Within r2SCAN on HSE06 geometries, the C-H pair (C_N–H_i) in wurtzite AlN in P6_3mc (charge -1, spin 1/2, about Cs symmetry, nucleus: Al with 4 N at 1.85 to 1.90 Å, 4.06 Å from the atom with the most spin, mean of 2 alike) (remark: this charge is never the stable one; the isotropic part lacks core polarization) is found to have an isotropic ²⁷Al hyperfine coupling a of 16.3 MHz and an axial ²⁷Al hyperfine coupling b (A∥ = a + 2b) of 1.14 MHz.
Within DD-PBE0 on HSE06 geometries, an O self-interstitial (O_i) in α-Al2O3 in R-3c (charge +1, spin 1/2, about C1 symmetry, nucleus: Al with 6 O at 1.75 to 1.94 Å, 1.76 Å from the atom with the most spin) (remark: the isotropic part lacks core polarization) is found to have an isotropic ²⁷Al hyperfine coupling a of -23.8 MHz and an axial ²⁷Al hyperfine coupling b (A∥ = a + 2b) of 1.45 MHz.